Simulation summary

Compound, Symmetry, Case, Functional, Remark, Result
Mn8Si, I4/mmm, -, HSE06 hybrid DFT, -, average DOS within approximately ±0.4 eV of the Fermi level 0.597 states/eV per atom
Sn3In3Se8, R-3m, "tellurium substituting for selenium (TeSe) (next to 1 In and 3 Sn), 1 out of 16", SCAN+rVV10, -, average DOS within approximately ±0.4 eV of the Fermi level 0.373 states/eV per atom
Al8ZrB18, R-3m, dopants on mutually distant sites, optB88-vdW, -, average DOS within approximately ±0.4 eV of the Fermi level 0.133 states/eV per atom
LaRhSi, P213, -, r2SCAN meta-GGA, -, average DOS within approximately ±0.4 eV of the Fermi level 0.408 states/eV per atom
Ti3B4, C2/m, "aluminum substituting for boron (AlB) (3-fold site), 1 out of 20", r²SCAN+rVV10, -, average DOS within approximately ±0.4 eV of the Fermi level 0.360 states/eV per atom
Y8CP3S4, R-3m, -, OFR2, -, average DOS within approximately ±0.4 eV of the Fermi level 0.276 states/eV per atom
Hf5ZrC6, P-3m1, "neutral H interstitial, 36-atom cell", r2SCAN meta-GGA, -, average DOS within approximately ±0.4 eV of the Fermi level 0.122 states/eV per atom
Rh3Ti, Pm-3m, "lead substituting for titanium (PbTi), 1 out of 8", DFT-LDA, -, average DOS within approximately ±0.4 eV of the Fermi level 0.856 states/eV per atom
Ni3CoCa2As4, C222, -, DFT (PBEsol), -, average DOS within approximately ±0.4 eV of the Fermi level 0.567 states/eV per atom; spin polarization near the Fermi level -13.06 %; largest local spin magnetic moment μ_spin 0.973 μB
Ti3Ta2Nb2Ru7, Pm, -, DFT (PBEsol), -, average DOS within approximately ±0.4 eV of the Fermi level 0.605 states/eV per atom
CuAg2, P3m1, "gold substituting for silver (AuAg) (site 6 of 6), 1 out of 24", HSE06 hybrid DFT, -, average DOS within approximately ±0.4 eV of the Fermi level 0.226 states/eV per atom
BaSbAs2, C2/m, "neutral H interstitial, 32-atom cell", DFT (PBEsol), -, average DOS within approximately ±0.4 eV of the Fermi level 0.257 states/eV per atom
Ta2Pt9In, P4/mmm, "neutral Ta-on-Pt antisite (site 4 of 4), 24-atom cell", r2SCAN meta-GGA, -, average DOS within approximately ±0.4 eV of the Fermi level 0.467 states/eV per atom
CaCuO2, P4/mmm, -, HSE06 hybrid DFT, -, average DOS within approximately ±0.4 eV of the Fermi level 0.136 states/eV per atom
AlGa7N5As3, P1, "carbon substituting for nitrogen (CN) (site 3 of 5), 1 out of 10", r2SCAN meta-GGA, -, average DOS within approximately ±0.4 eV of the Fermi level 0.067 states/eV per atom
RuCa6O8, I4/mmm, "neutral ruthenium on the calcium site (RuCa), supercell of 30 atoms", DFT (PBEsol), "doubtful: the average over energy may be far from the value at the Fermi level itself, and can even change the other way", average DOS within approximately ±0.4 eV of the Fermi level 0.363 states/eV per atom; spin polarization near the Fermi level -60.13 %